Relaxed structures from a DFT study of these cases:
- an N vacancy with added 2 F near the interface of Al2O3 on GaN(0001)
- an N vacancy near the interface of Al2O3 on GaN(0001)

They can include metastable forms and reference structures, such as a clean host or a free molecule. Learned potentials proposed many of the starting structures, and made any amorphous part.

A periodic cell (Al52F2Ga75H4N74O79, charge +1), relaxed in HSE06:
286
Lattice="11.4785 0 0 -0.4415 11.47 0 -0.3313 -0.3754 23.6772" pbc="T T T"
N 0.793 10.108 0.035
N 8.744 2.497 0.084
N 5.551 3.293 0.056
N 2.518 3.993 0.087
N 10.945 4.796 0.124
N 4.732 6.289 0.081
N 0.325 1.706 0.196
N 1.66 7.068 0.24
N 6.977 8.566 0.182
N 3.896 9.394 0.188
N 6.532 0.201 0.251
N 10.033 7.844 0.295
N 9.151 10.902 0.269
F 7.869 5.545 0.433
Ga 5.134 1.493 0.684
Ga 2.146 2.198 0.719
Ga 2.54 10.652 0.734
Ga 8.305 0.742 0.831
Ga 10.463 3.013 0.775
Ga 7.292 3.531 0.761
Ga 4.284 4.535 0.755
Ga 1.242 5.243 0.796
Ga 3.457 7.592 0.772
Ga 0.355 8.396 0.827
Ga 5.654 9.877 0.819
Ga 10.96 11.352 0.789
Ga 9.8 6.08 0.921
Ga 6.333 6.926 0.863
Ga 8.687 9.115 0.905
N 5.172 1.463 2.674
N 2.104 2.217 2.682
N 10.494 2.991 2.726
N 7.386 3.739 2.689
N 4.288 4.525 2.723
N 1.216 5.279 2.738
N 3.427 7.58 2.728
N 2.534 10.644 2.701
N 10.947 11.39 2.733
N 8.285 0.713 2.767
N 9.615 6.035 2.796
N 6.503 6.811 2.757
N 0.344 8.348 2.76
N 8.72 9.108 2.818
N 5.643 9.874 2.757
Ga 5.605 3.236 3.347
Ga 6.501 0.207 3.365
Ga 3.422 0.949 3.352
Ga 0.347 1.708 3.362
Ga 8.73 2.49 3.39
Ga 2.536 3.992 3.368
Ga 10.951 4.748 3.42
Ga 7.823 5.517 3.365
Ga 4.723 6.294 3.392
Ga 1.668 7.063 3.389
Ga 10.061 7.844 3.425
Ga 6.95 8.606 3.426
Ga 3.859 9.374 3.361
Ga 0.793 10.133 3.399
Ga 9.176 10.908 3.401
N 6.511 0.196 5.312
N 3.416 0.95 5.304
N 0.339 1.705 5.314
N 8.731 2.487 5.331
N 5.63 3.242 5.296
N 2.529 3.998 5.322
N 7.836 5.533 5.305
N 4.745 6.308 5.328
N 1.658 7.057 5.335
N 3.859 9.369 5.312
N 0.779 10.119 5.339
N 9.179 10.895 5.342
N 10.936 4.762 5.354
N 10.057 7.824 5.354
N 6.959 8.602 5.353
Ga 5.178 1.46 5.948
Ga 4.302 4.514 5.937
Ga 11.387 -0.073 5.992
Ga 8.282 0.692 5.958
Ga 2.095 2.212 5.974
Ga 10.504 2.972 5.984
Ga 7.392 3.753 5.955
Ga 1.221 5.279 5.994
Ga 9.6 6.038 5.971
Ga 6.518 6.812 5.959
Ga 3.421 7.589 5.963
Ga 0.344 8.337 5.992
Ga 8.738 9.11 5.982
Ga 5.622 9.885 5.958
Ga 2.54 10.641 5.973
N -0.077 -0.088 7.942
N 8.291 0.68 7.9
N 5.169 1.459 7.891
N 2.088 2.21 7.93
N 10.512 2.963 7.934
N 7.395 3.754 7.899
N 4.304 4.524 7.875
N 9.594 6.035 7.912
N 6.528 6.826 7.897
N 3.421 7.591 7.908
N 0.342 8.326 7.937
N 8.756 9.101 7.922
N 5.625 9.89 7.898
N 2.533 10.64 7.918
N 1.209 5.277 7.956
Ga 6.513 0.209 8.535
Ga 8.726 2.465 8.52
Ga 5.617 3.24 8.507
Ga 2.558 3.99 8.534
Ga 4.757 6.311 8.497
Ga 6.97 8.629 8.516
Ga 3.861 9.382 8.549
Ga 3.415 0.942 8.578
Ga 0.341 1.677 8.619
Ga 10.894 4.761 8.568
Ga 7.83 5.542 8.555
Ga 1.671 7.073 8.576
Ga 10.061 7.803 8.581
Ga 0.793 10.095 8.609
Ga 9.19 10.889 8.567
N 8.724 2.474 10.446
N 5.601 3.248 10.441
N 4.768 6.325 10.425
N 6.983 8.677 10.446
N 6.506 0.251 10.471
N 3.395 0.944 10.534
N 2.583 3.989 10.486
N 10.862 4.757 10.534
N 7.796 5.547 10.511
N 10.069 7.77 10.531
N 3.859 9.398 10.491
N 9.213 10.89 10.508
N 0.332 1.642 10.613
N 1.695 7.048 10.553
N 0.817 10.03 10.566
Ga 7.372 3.73 11.025
Ga 1.21 5.235 10.976
Ga 8.289 0.69 11.143
Ga 5.163 1.489 11.135
Ga 10.455 2.939 11.11
Ga 4.351 4.562 11.064
Ga 6.501 6.888 11.068
Ga 3.483 7.609 11.084
Ga 8.768 9.117 11.088
Ga 5.64 9.943 11.068
Ga 2.104 2.229 11.178
Ga 2.542 10.634 11.227
Ga 9.524 6.037 11.25
Ga 0.337 8.255 11.254
Ga -0.516 11.266 11.266
H 8.366 0.683 12.682
O 7.255 3.347 12.826
O 1.081 5.045 12.797
O 6.538 7.415 12.831
O 4.697 4.693 12.945
O 3.887 7.553 12.887
O 9.047 8.959 12.917
O 5.368 10.105 12.889
O 4.939 1.65 12.99
O 1.834 2.514 13.017
O 10.346 2.999 13.037
O -0.258 10.633 13.035
O 9.009 6.162 13.097
O 2.576 10.907 13.108
O 0.235 7.847 13.154
Al 5.556 3.196 13.729
Al 0.443 3.621 13.73
Al 8.099 7.677 13.652
Al 8.655 2.87 13.835
Al 5.272 8.482 13.815
Al 4.068 6.103 13.887
Al 0.872 6.381 13.918
Al 4.246 11.134 13.912
Al 10.546 9.178 14.061
Al 1.089 11.12 14.242
Al 2.712 2.451 14.55
O 8.551 1.319 14.734
O 2.468 6.159 14.725
O -0.292 5.237 14.763
Al 9.374 5.756 14.845
O 6.953 8.641 14.843
O 0.349 0.827 14.955
O 4.086 3.466 15.045
O 4.298 9.57 14.975
O 8.955 4.044 15.077
O 5.065 6.91 15.072
O 9.674 7.63 15.076
Al 10.099 0.529 15.228
O 2.859 0.804 15.238
O 6.648 2.984 15.152
O 0.686 9.644 15.22
O 9.402 10.269 15.202
O 5.382 0.633 15.3
O 1.257 3.207 15.335
O 7.548 5.995 15.603
Al 6.971 1.276 15.726
Al 7.919 9.681 15.924
Al 7.478 4.259 16.13
Al 6.505 7.347 16.125
Al 4.099 0.784 16.542
Al 0.602 1.901 16.509
Al 2.499 6.47 16.479
O 7.069 11.077 16.517
O 10.326 1.529 16.638
Al -0.085 4.991 16.553
Al 4.101 9.178 16.646
Al 4.379 3.912 16.762
O 0.824 6.41 16.846
O 2.618 8.213 16.768
O 9.779 5.78 16.889
Al 1.001 9.079 16.856
Al 9.628 7.597 16.967
O 7.989 8.299 17.052
O 6.013 4.376 17.26
O 3.33 5.228 17.441
O 5.329 8.045 17.375
O 10.802 8.852 17.408
O 6.612 1.8 17.512
O 3.932 2.322 17.456
O 0.012 3.521 17.524
O 3.956 10.766 17.505
O 8.493 3.704 17.689
O 1.48 1.12 17.811
Al 9.662 2.373 17.978
Al 7.266 0.32 18.103
O 1.569 9.773 18.462
O 8.802 0.891 18.557
Al 9.155 5.349 18.574
Al 6.724 3.413 18.661
O 9.734 7.17 18.941
Al 1.569 -0.062 19.101
Al 5.061 7.634 19.096
Al 10.31 9.253 19.088
Al 3.599 2.36 19.236
O 5.955 10.781 19.254
O -0.573 10.946 19.326
Al 0.36 3.464 19.378
O 2.228 3.603 19.354
O 7.604 5.158 19.421
Al 2.923 5.33 19.398
O 3.761 8.828 19.449
Al 4.119 10.639 19.393
O 10.662 2.146 19.479
O 10.713 4.92 19.462
O 1.631 6.613 19.455
O 8.74 9.986 19.472
O 3.373 0.587 19.588
Al 9.986 0.461 19.73
O 5.179 3.08 19.717
O 4.458 6.15 19.746
Al 1.953 8.414 19.663
Al -0.199 6.643 19.814
F 7.792 2.649 19.924
Al 7.133 9.631 19.884
O 6.505 8.046 19.964
O 0.106 8.471 20.106
O 1.59 -0.294 21.137
Al 7.585 5.166 21.148
O 0.517 3.626 21.316
O 3.011 5.071 21.347
O 3.981 10.635 21.327
O 9.302 0.633 21.396
O 3.436 2.301 21.456
O 2.042 8.633 21.48
Al 5.321 2.937 21.628
O 10.75 6.309 21.551
Al 3.159 0.447 21.657
O 8.852 3.977 21.695
O 5.944 4.747 21.692
Al 4.526 5.908 21.704
Al 0.475 9.586 21.746
O 7.238 9.72 21.661
O 6.54 1.734 21.782
Al 8.214 2.138 21.772
O 7.98 6.821 21.779
O 4.859 7.698 21.824
O 10.028 9.231 21.8
Al 2.216 3.618 21.88
Al 10.56 4.526 21.894
Al 6.622 8.052 21.914
Al 3.668 9.017 22.001
Al 9.601 7.504 22.139
Al 8.759 10.466 22.114
H 6.233 -0.119 22.908
H -0.027 1.313 22.854
H 1.328 6.712 22.898
N 3.084 0.543 23.639

A periodic cell (Al52F2Ga75H4N74O79, net moment 1 μB), relaxed in HSE06:
286
Lattice="11.4785 0 0 -0.4415 11.47 0 -0.3313 -0.3754 23.6772" pbc="T T T"
N 5.549 3.292 0.041
N 0.794 10.11 0.028
N 8.745 2.494 0.078
N 2.52 3.993 0.083
N 10.95 4.795 0.124
N 4.729 6.291 0.072
N 6.531 0.202 0.248
N 0.325 1.706 0.193
N 1.66 7.069 0.237
N 6.976 8.568 0.177
N 3.896 9.395 0.188
N 10.036 7.847 0.292
N 9.152 10.901 0.269
F 7.867 5.544 0.406
Ga 5.134 1.495 0.682
Ga 2.146 2.198 0.718
Ga 2.539 10.654 0.735
Ga 8.305 0.744 0.832
Ga 10.462 3.014 0.776
Ga 7.294 3.543 0.756
Ga 4.287 4.536 0.752
Ga 1.244 5.244 0.798
Ga 3.457 7.591 0.773
Ga 0.356 8.398 0.827
Ga 5.655 9.878 0.821
Ga 10.961 11.354 0.79
Ga 9.793 6.079 0.919
Ga 6.341 6.917 0.857
Ga 8.686 9.112 0.906
N 5.172 1.465 2.671
N 2.104 2.217 2.681
N 10.494 2.992 2.727
N 7.385 3.74 2.689
N 4.289 4.526 2.719
N 1.216 5.281 2.739
N 3.427 7.582 2.728
N 2.534 10.645 2.7
N 10.947 11.391 2.734
N 8.285 0.714 2.768
N 9.615 6.037 2.798
N 6.502 6.813 2.757
N 0.344 8.35 2.761
N 8.719 9.11 2.82
N 5.643 9.877 2.758
Ga 5.607 3.238 3.348
Ga 6.501 0.21 3.367
Ga 3.423 0.951 3.353
Ga 0.347 1.709 3.363
Ga 8.729 2.493 3.391
Ga 2.537 3.993 3.368
Ga 10.95 4.749 3.421
Ga 7.823 5.519 3.365
Ga 4.724 6.295 3.392
Ga 1.668 7.064 3.39
Ga 10.06 7.844 3.427
Ga 6.949 8.606 3.427
Ga 3.859 9.374 3.362
Ga 0.793 10.134 3.4
Ga 9.176 10.91 3.402
N 6.512 0.197 5.315
N 3.417 0.949 5.307
N 0.34 1.705 5.318
N 8.731 2.487 5.336
N 5.63 3.242 5.3
N 2.53 3.998 5.325
N 7.836 5.534 5.309
N 4.745 6.308 5.331
N 1.659 7.058 5.339
N 3.859 9.369 5.316
N 0.78 10.119 5.342
N 9.18 10.896 5.346
N 10.937 4.762 5.357
N 10.058 7.825 5.359
N 6.96 8.604 5.358
Ga 5.178 1.46 5.95
Ga 4.302 4.514 5.939
Ga 11.387 -0.072 5.993
Ga 8.282 0.693 5.96
Ga 2.096 2.213 5.975
Ga 10.504 2.972 5.986
Ga 7.392 3.753 5.956
Ga 1.221 5.279 5.995
Ga 9.601 6.039 5.971
Ga 6.518 6.812 5.96
Ga 3.421 7.589 5.965
Ga 0.344 8.338 5.993
Ga 8.738 9.111 5.984
Ga 5.622 9.885 5.959
Ga 2.54 10.642 5.974
N -0.078 -0.088 7.947
N 8.291 0.68 7.906
N 5.169 1.459 7.897
N 2.088 2.21 7.934
N 10.512 2.963 7.939
N 7.395 3.755 7.904
N 4.303 4.524 7.881
N 9.594 6.036 7.918
N 6.527 6.827 7.902
N 3.421 7.592 7.914
N 0.342 8.327 7.942
N 8.755 9.102 7.928
N 5.624 9.891 7.904
N 2.532 10.64 7.923
N 1.208 5.278 7.962
Ga 6.513 0.209 8.537
Ga 8.726 2.466 8.521
Ga 5.617 3.24 8.508
Ga 2.557 3.99 8.535
Ga 4.757 6.312 8.498
Ga 6.969 8.63 8.517
Ga 3.415 0.942 8.579
Ga 0.341 1.678 8.62
Ga 10.894 4.762 8.569
Ga 7.83 5.543 8.555
Ga 1.67 7.073 8.578
Ga 10.061 7.803 8.583
Ga 3.861 9.382 8.551
Ga 0.793 10.095 8.611
Ga 9.189 10.889 8.569
N 8.724 2.474 10.45
N 5.6 3.248 10.447
N 4.768 6.325 10.43
N 6.506 0.251 10.477
N 3.395 0.943 10.539
N 2.583 3.987 10.491
N 10.861 4.757 10.54
N 7.796 5.547 10.516
N 10.069 7.769 10.536
N 6.982 8.678 10.451
N 3.86 9.398 10.497
N 9.212 10.89 10.513
N 0.332 1.64 10.619
N 1.696 7.047 10.559
N 0.817 10.03 10.572
Ga 7.372 3.73 11.025
Ga 1.209 5.234 10.976
Ga 8.289 0.691 11.143
Ga 5.162 1.488 11.136
Ga 10.455 2.939 11.109
Ga 4.35 4.562 11.066
Ga 6.501 6.888 11.069
Ga 3.483 7.609 11.085
Ga 8.768 9.117 11.089
Ga 5.64 9.943 11.069
Ga 2.103 2.228 11.177
Ga 2.542 10.634 11.229
Ga 9.524 6.037 11.252
Ga 0.338 8.253 11.256
Ga -0.516 11.265 11.268
H 8.366 0.687 12.683
O 7.253 3.345 12.829
O 1.081 5.041 12.8
O 6.536 7.415 12.835
O 3.887 7.554 12.891
O 9.045 8.958 12.921
O 5.369 10.106 12.893
O 4.938 1.647 12.996
O 1.835 2.511 13.02
O 10.345 2.995 13.041
O 4.699 4.692 12.951
O -0.26 10.63 13.04
O 9.006 6.162 13.103
O 2.575 10.906 13.114
O 0.234 7.845 13.162
Al 5.556 3.195 13.73
Al 0.444 3.617 13.729
Al 8.097 7.676 13.653
Al 8.654 2.866 13.833
Al 5.272 8.483 13.816
Al 4.069 6.103 13.888
Al 0.871 6.377 13.919
Al 4.246 11.135 13.913
Al 10.545 9.175 14.062
Al 1.087 11.12 14.242
Al 2.713 2.45 14.551
O 8.548 1.317 14.737
O 2.468 6.157 14.724
O -0.294 5.233 14.764
Al 9.373 5.755 14.848
O 6.952 8.641 14.845
O 0.347 0.828 14.953
O 4.087 3.462 15.049
O 4.299 9.57 14.978
O 8.952 4.042 15.075
O 5.064 6.908 15.075
O 9.673 7.63 15.08
Al 10.098 0.529 15.227
O 2.856 0.804 15.242
O 6.645 2.982 15.154
O 0.686 9.646 15.222
O 9.401 10.269 15.206
O 5.378 0.632 15.304
O 1.259 3.206 15.335
O 7.545 5.993 15.605
Al 6.967 1.274 15.728
Al 7.918 9.68 15.927
Al 7.477 4.256 16.13
Al 6.504 7.346 16.126
Al 4.094 0.784 16.548
Al 0.601 1.9 16.508
Al 2.5 6.469 16.477
O 7.066 11.075 16.517
O 10.325 1.529 16.635
Al -0.086 4.989 16.554
Al 4.101 9.176 16.649
Al 4.378 3.909 16.766
O 0.824 6.408 16.841
O 2.617 8.212 16.764
O 9.778 5.779 16.884
Al 1.001 9.08 16.856
Al 9.628 7.596 16.969
O 7.987 8.295 17.051
O 6.013 4.374 17.26
O 3.331 5.228 17.437
O 5.329 8.044 17.374
O 10.802 8.851 17.406
O 6.613 1.799 17.511
O 3.931 2.321 17.463
O 0.012 3.516 17.518
O 3.956 10.764 17.503
O 8.495 3.705 17.684
O 1.478 1.11 17.802
Al 9.663 2.375 17.976
Al 7.268 0.32 18.104
O 1.568 9.772 18.458
O 8.805 0.892 18.552
Al 9.154 5.35 18.571
Al 6.724 3.417 18.666
O 9.732 7.17 18.933
Al 1.57 -0.063 19.101
Al 5.061 7.634 19.097
Al 10.309 9.253 19.087
Al 3.601 2.361 19.249
O 2.226 3.604 19.342
O 5.955 10.78 19.252
O -0.574 10.946 19.32
Al 0.361 3.467 19.377
O 10.72 4.924 19.44
O 7.606 5.156 19.419
Al 2.924 5.329 19.399
O 1.633 6.613 19.449
O 3.759 8.828 19.436
O 8.735 9.984 19.447
Al 4.119 10.638 19.393
O 10.666 2.146 19.474
O 3.374 0.584 19.579
Al 9.988 0.461 19.727
O 5.183 3.082 19.715
O 4.458 6.149 19.739
Al 1.954 8.413 19.661
Al -0.198 6.642 19.809
F 7.798 2.65 19.914
Al 7.135 9.63 19.881
O 6.506 8.046 19.958
O 0.107 8.468 20.099
O 1.591 -0.296 21.125
Al 7.589 5.167 21.151
O 0.517 3.632 21.306
O 3.013 5.068 21.338
O 3.979 10.633 21.32
O 9.303 0.63 21.389
O 3.43 2.3 21.436
O 10.747 6.306 21.541
O 2.044 8.636 21.473
Al 5.326 2.938 21.635
Al 3.158 0.446 21.657
O 8.858 3.976 21.686
O 5.944 4.749 21.683
Al 4.525 5.909 21.71
Al 0.476 9.587 21.748
O 7.243 9.721 21.654
O 6.543 1.731 21.767
Al 8.217 2.136 21.777
O 7.983 6.826 21.767
O 4.858 7.702 21.813
O 10.027 9.233 21.786
Al 2.215 3.619 21.881
Al 10.562 4.525 21.905
Al 6.623 8.054 21.916
Al 3.668 9.018 22.007
Al 9.603 7.505 22.139
Al 8.761 10.468 22.12
H 6.234 -0.119 22.905
H -0.027 1.313 22.851
H 1.327 6.712 22.896
N 3.084 0.542 23.63

A periodic cell (Al52Ga75H4N75O79), relaxed in r2SCAN:
285
Lattice="11.4785 0 0 -0.4415 11.47 0 -0.3313 -0.3754 23.6772" pbc="T T T"
N 7.91 5.477 0.042
N 4.763 6.278 0.049
N 0.81 10.085 0.027
N 8.786 2.439 0.149
N 2.562 3.978 0.09
N 7.004 8.542 0.14
N 6.568 0.163 0.227
N 0.365 1.677 0.206
N 11.003 4.773 0.152
N 1.707 7.054 0.238
N 3.92 9.38 0.181
N 10.068 7.811 0.279
N 9.176 10.867 0.301
Ga 5.187 1.475 0.663
Ga 2.182 2.185 0.719
Ga 7.394 3.731 0.675
Ga 4.365 4.5 0.69
Ga 6.557 6.723 0.705
Ga 2.561 10.63 0.728
Ga 10.515 3.001 0.797
Ga 1.271 5.239 0.808
Ga 9.603 5.988 0.807
Ga 3.523 7.559 0.765
Ga 0.366 8.346 0.815
Ga 5.697 9.81 0.806
Ga 10.986 11.326 0.801
Ga 8.325 0.714 0.863
Ga 8.71 9.057 0.888
N 5.201 1.437 2.655
N 2.131 2.197 2.682
N 10.526 2.968 2.74
N 7.415 3.721 2.675
N 4.332 4.492 2.677
N 1.254 5.261 2.747
N 6.544 6.779 2.696
N 3.458 7.559 2.723
N 5.668 9.849 2.748
N 2.556 10.624 2.696
N 10.971 11.37 2.743
N 8.306 0.684 2.787
N 9.635 6.009 2.758
N 0.373 8.326 2.756
N 8.743 9.079 2.809
Ga 3.452 0.931 3.339
Ga 5.654 3.216 3.314
Ga 2.581 3.977 3.346
Ga 7.851 5.499 3.342
Ga 4.781 6.272 3.332
Ga 3.885 9.35 3.344
Ga 6.521 0.177 3.358
Ga 0.373 1.69 3.365
Ga 8.743 2.481 3.369
Ga 10.966 4.749 3.388
Ga 1.7 7.046 3.377
Ga 10.081 7.796 3.385
Ga 6.969 8.553 3.383
Ga 0.814 10.107 3.392
Ga 9.196 10.873 3.394
N 6.524 0.178 5.31
N 3.434 0.933 5.299
N 0.357 1.688 5.321
N 8.746 2.47 5.327
N 5.647 3.223 5.283
N 2.553 3.982 5.312
N 10.953 4.748 5.342
N 7.853 5.516 5.303
N 4.765 6.288 5.297
N 1.676 7.043 5.332
N 10.074 7.805 5.337
N 6.973 8.582 5.333
N 3.874 9.353 5.305
N 0.796 10.102 5.339
N 9.195 10.876 5.342
Ga 8.297 0.677 5.945
Ga 5.194 1.447 5.939
Ga 7.407 3.738 5.941
Ga 4.324 4.5 5.918
Ga 6.533 6.793 5.939
Ga 3.443 7.567 5.941
Ga 5.64 9.863 5.941
Ga -0.078 -0.09 5.986
Ga 2.115 2.2 5.964
Ga 10.517 2.961 5.97
Ga 1.236 5.261 5.974
Ga 9.614 6.022 5.955
Ga 0.355 8.319 5.978
Ga 8.75 9.085 5.961
Ga 2.556 10.624 5.964
N -0.072 -0.098 7.944
N 8.297 0.669 7.897
N 5.174 1.449 7.891
N 2.095 2.201 7.929
N 10.516 2.953 7.932
N 7.4 3.742 7.898
N 4.311 4.514 7.869
N 9.599 6.025 7.909
N 6.532 6.816 7.889
N 3.427 7.579 7.899
N 0.346 8.316 7.933
N 8.76 9.088 7.914
N 5.631 9.879 7.893
N 2.537 10.631 7.917
N 1.215 5.265 7.95
Ga 6.519 0.198 8.528
Ga 8.729 2.455 8.517
Ga 5.622 3.231 8.503
Ga 2.564 3.981 8.528
Ga 7.833 5.533 8.546
Ga 4.764 6.303 8.488
Ga 6.974 8.617 8.507
Ga 3.866 9.371 8.54
Ga 3.42 0.933 8.576
Ga 0.345 1.669 8.613
Ga 10.898 4.753 8.558
Ga 1.675 7.062 8.564
Ga 10.064 7.793 8.574
Ga 0.797 10.084 8.606
Ga 9.192 10.877 8.559
N 5.596 3.244 10.446
N 4.763 6.324 10.423
N 6.977 8.672 10.444
N 6.505 0.246 10.472
N 3.391 0.941 10.54
N 8.716 2.465 10.452
N 2.576 3.984 10.492
N 10.854 4.754 10.533
N 7.789 5.543 10.513
N 10.062 7.767 10.532
N 3.853 9.396 10.489
N 9.205 10.886 10.507
N 0.328 1.641 10.617
N 1.685 7.043 10.552
N 0.808 10.029 10.571
Ga 7.367 3.727 11.029
Ga 1.201 5.231 10.977
Ga 5.161 1.482 11.136
Ga 10.447 2.937 11.106
Ga 4.345 4.563 11.059
Ga 6.494 6.887 11.074
Ga 3.472 7.607 11.076
Ga 8.761 9.114 11.088
Ga 5.634 9.939 11.066
Ga 8.285 0.681 11.154
Ga 2.098 2.225 11.188
Ga 2.533 10.63 11.233
Ga 9.515 6.036 11.251
Ga 0.329 8.253 11.254
Ga -0.526 11.267 11.267
H 8.36 0.669 12.691
O 7.242 3.353 12.841
O 1.048 5.05 12.804
O 6.51 7.435 12.839
O 4.678 4.702 12.942
O 3.849 7.559 12.886
O 9.021 8.968 12.924
O 5.344 10.119 12.888
O 4.942 1.636 13.003
O 1.802 2.513 13.033
O 10.319 3.013 13.042
O -0.293 10.66 13.047
O 8.983 6.171 13.095
O 2.543 10.926 13.112
O 0.206 7.864 13.164
Al 5.533 3.209 13.732
Al 0.408 3.63 13.744
Al 8.065 7.697 13.672
Al 8.647 2.881 13.843
Al 5.232 8.497 13.816
Al 4.022 6.106 13.889
Al 0.831 6.391 13.922
Al 4.228 11.167 13.905
Al 10.508 9.195 14.073
Al 1.042 11.162 14.25
Al 2.664 2.477 14.58
O 2.421 6.169 14.734
O 8.517 1.355 14.779
O -0.336 5.252 14.778
Al 9.338 5.771 14.838
O 6.906 8.681 14.866
O 0.253 0.854 14.992
O 4.048 3.492 15.034
O 4.25 9.587 14.969
O 8.942 4.045 15.109
O 5.028 6.916 15.062
O 9.645 7.632 15.094
O 2.816 0.816 15.231
O 6.596 3.026 15.181
O 0.632 9.687 15.234
O 9.338 10.254 15.221
Al 10.017 0.509 15.306
O 5.37 0.639 15.326
O 1.205 3.207 15.359
O 7.514 6.018 15.547
Al 6.936 1.323 15.782
Al 7.858 9.705 15.992
Al 7.453 4.297 16.135
Al 6.457 7.354 16.12
Al 4.053 0.792 16.546
Al 0.512 1.881 16.541
Al 2.43 6.474 16.491
Al -0.188 4.992 16.583
Al 4.041 9.184 16.64
O 7.13 11.165 16.642
O 10.233 1.353 16.822
Al 4.353 3.946 16.75
O 2.548 8.223 16.758
O 9.691 5.784 16.943
O 0.764 6.373 16.888
Al 0.951 9.127 16.871
Al 9.578 7.593 17
O 7.934 8.284 17.072
O 5.983 4.493 17.256
O 3.909 2.347 17.431
O 3.303 5.249 17.42
O 5.281 8.064 17.354
O 10.757 8.849 17.431
O 6.567 1.887 17.537
O -0.138 3.466 17.487
O 3.917 10.774 17.492
O 8.426 3.737 17.749
O 1.47 1.123 17.793
Al 9.671 2.453 18.041
Al 7.252 0.454 18.212
O 1.544 9.807 18.456
Al 6.651 3.581 18.685
Al 9.095 5.36 18.713
O 8.605 1.24 18.924
O 9.67 7.178 18.999
Al 1.547 -0.036 19.114
Al 5.046 7.663 19.088
Al 10.268 9.288 19.112
Al 3.58 2.379 19.221
O 2.216 3.625 19.278
O 8.681 10.122 19.324
O 5.915 10.845 19.273
O -0.599 10.973 19.328
Al 0.382 3.481 19.403
O 10.757 4.941 19.399
Al 2.914 5.353 19.386
O 1.633 6.639 19.432
O 3.743 8.857 19.418
Al 4.095 10.662 19.381
O 10.73 2.143 19.505
O 3.356 0.604 19.563
Al 1.946 8.434 19.648
O 5.158 3.121 19.662
O 7.631 4.911 19.694
O 4.448 6.17 19.702
Al 9.968 0.502 19.756
Al -0.193 6.654 19.806
O 6.513 8.092 19.901
Al 7.115 9.685 19.854
O 0.102 8.482 20.079
O 1.586 -0.278 21.129
O 6.868 2.087 21.349
O 0.58 3.626 21.302
O 2.98 5.099 21.311
O 3.984 10.66 21.319
O 3.458 2.312 21.408
O 9.433 0.606 21.478
O 10.792 6.285 21.543
O 2.052 8.656 21.461
Al 5.398 2.988 21.583
O 9.05 3.815 21.619
O 5.84 4.761 21.642
Al 7.612 5.067 21.59
O 7.266 9.754 21.622
Al 3.156 0.463 21.666
Al 4.499 5.934 21.707
O 8.029 6.874 21.673
O 10.028 9.231 21.74
O 4.874 7.726 21.769
Al 0.483 9.592 21.752
Al 2.26 3.627 21.902
Al 6.658 8.058 21.877
Al 8.461 2.113 21.952
Al 10.659 4.504 21.959
Al 3.681 9.03 22.003
Al 9.63 7.488 22.13
Al 8.787 10.446 22.165
H 6.281 -0.235 22.883
H 0.008 1.279 22.862
H 1.372 6.687 22.894
N 3.111 0.527 23.629
N 5.303 2.841 23.635
